Calculated properties

With r2SCAN, we obtain for Sr2Cu2IrO5 in C2/m an enthalpy of formation of -1.62 eV/atom.
With r2SCAN, we obtain for the (113) face of Al6CuPd3Fe2 in P4/mmm an electron work function of 4.77 eV.
Calculations on NbVO5 in Cm with r2SCAN yield an enthalpy of formation of -2.65 eV/atom.
With HSE06, we obtain for AlAu3O4 in Cccm a theoretical minimum vertical gap between the valence and conduction bands of 0.62 eV.
With r2SCAN, we obtain for Ti4N in Cmce a ρ of 4.66 g/cc, a cohesive energy of 5.56 eV/atom and a total density of states (TDOS) at EF of 0.517 per eV per atom.
In experiments on CuI (F-43m), the cohesive energy is 123 kcal/mol, or 2.67 eV per atom (four-coordinate structure). In experiments on CuI (marshite, cubic, F-43m), the density is 5.68 g/cm³ (specific gravity). With r²SCAN+rVV10, we obtain for CuI in P2_1/m a ρ of 6.01 g/cc and a cohesive energy of 2.96 eV/atom.
With r2SCAN, we obtain for MoNiIrSi2 in Pm an average volume per atom of 13.3 A^3/atom.
Calculations on the (100) surface of ZrNb3Fe8 in I-42d with r2SCAN yield a surface energy σ of 2.68 J m⁻².
Calculations on MoIn2O5 in Cc with r²SCAN+U yield a ρ of 6.59 g/cc and an E_compound − E_competing phases of 92 meV/atom.
With r²SCAN+DMFT at 600 K with J = 0.38 eV and a fixed double counting, we obtain for MnNbP in Pnma (j: 0.38, double counting: fixed, bands: r2scan, kelvin: 600) a relative DMFT spectral weight of the magnetic ions at the poorer gap edge (taken as 0 for no gap or a gap set by a wide band) of 0.00 %.
Measurements on WO3 (phase not stated) find a band gap of 2.7 eV (indirect, approximate). With GW (G0W0@r²SCAN), we obtain for WO3 in P6mm a theoretical bandgap energy of 3.73 eV.
Calculations on Sc2MnAlBi in P21/m with r²SCAN+rVV10 yield a ρ of 5.73 g/cc, an E_compound − E_competing phases of 158 meV/atom, a cohesive energy of 4.07 eV/atom and a total density of states (TDOS) at EF of 0.33 per eV per atom.
Calculations on ScLiO2 in I4_1/amd with r2SCAN yield a ρ of 3.44 g/cc, an E_compound − E_competing phases of -67 meV/atom and a cohesive energy of 6.07 eV/atom.
In experiments on ZrSrO3 (Pnma), the formation enthalpy is -1767.3 kJ/mol (298 K). Calculations on ZrSrO3 in R-3 with r2SCAN yield an enthalpy of formation of -3.52 eV/atom.
With HSE06, we obtain for TcAs4 in P-1 a theoretical bandgap energy of 0.76 eV.
With r²SCAN+U, we obtain for TiRhCuAgO4 in P2_1/c an average volume per atom of 12.0 A^3/atom.
With r²SCAN+rVV10, we obtain for ZrYAsS5 in P-1 an enthalpy of formation of -1.38 eV/atom.
With r2SCAN, we obtain for MoNbCa2O6 in P2_1/c a bulk modulus B of 177 GPa.
With r2SCAN, we obtain for NiCaLi2O3 in R3m a ρ of 3.90 g/cc, an E_compound − E_competing phases of 60 meV/atom and a cohesive energy of 4.69 eV/atom.
Calculations on MnFe2O4 in Pm with r²SCAN+U yield a modulus of elasticity in shear of 66 GPa and an elastic modulus of 175 GPa.
Calculations on Mn4Ti4N in Pmna with r2SCAN yield a modulus of elasticity in shear of 93 GPa and an elastic modulus of 210 GPa.
With r2SCAN, we obtain for Al15GaCu4La5 in I4mm an average volume per atom of 19.8 A^3/atom.
With r²SCAN+U, we obtain for Zn2V4O9 in P-1 a modulus of elasticity in shear of 80 GPa and an elastic modulus of 213 GPa.
Calculations on AgV2O5 in Pnma with r²SCAN+U yield an enthalpy of formation of -2.00 eV/atom.
With r2SCAN, we obtain for Co6TaSc in Fm-3m an average volume per atom of 12.2 A^3/atom.
In the lab, Fe2YGe2 (ThCr2Si2 type, I4/mmm) shows a band gap of 0 eV (a metal, no gap). Calculations on Fe2YGe2 in I4/mmm (double counting: fixed, bands: r2scan, kelvin: 600) with r²SCAN+DMFT at 600 K with a fixed double counting, paramagnetic yield a DMFT spectral gap in the paramagnetic state of 0.0 eV, a DMFT long-time local moment along one axis in the paramagnetic state, maximum over sites of 1.45 Bohr magnetons and a largest instantaneous local magnetic moment along one axis from DMFT of 2.18 Bohr magnetons.
Calculations on Ba4CaGe in P4/nmm with r2SCAN yield an average volume per atom of 49.4 A^3/atom.
With r2SCAN, we obtain for Ti4YLa4N10 in I4mm a ρ of 5.96 g/cc, an E_compound − E_competing phases of 54 meV/atom, a cohesive energy of 6.24 eV/atom and a total density of states (TDOS) at EF of 0.18 per eV per atom.
With r²SCAN+DMFT at 600 K with a fixed double counting, we obtain for PdCoSb2 in P-3m1 (double counting: fixed, bands: r2scan, kelvin: 600) a relative DMFT spectral weight of the magnetic ions at the poorer gap edge (taken as 0 for no gap or a gap set by a wide band) of 0.00 %.
With G0W0@HSE06, we obtain for VScFe2O6 in R3 (start: HSE06) a HSE06+G0W0 band gap of 2.22 eV, a minimum direct quasiparticle gap within a single spin channel (G_0W_0, HSE06 starting point) of 2.25 eV, a spin splitting of the conduction band edge (HSE06+G0W0) of 1.89 eV and an energy separation between spin-up and spin-down valence band maxima from one-shot GW on HSE06 of 1.71 eV.
With r²SCAN+rVV10, we obtain for Cu2Sn2O5 in P-1 an enthalpy of formation of -1.40 eV/atom.
Calculations on Y9Sb7O24 in R3 with r2SCAN yield a theoretical bandgap energy of 3.35 eV.